Calculated properties

intermetallic Pt3In (space group I4/mmm, tetragonal)
functional: PBEsol
computed band gap: 0.00 eV
experiment: Pt3In (Cu3Au type, Pm-3m): band gap = 0 eV (a metal, no gap)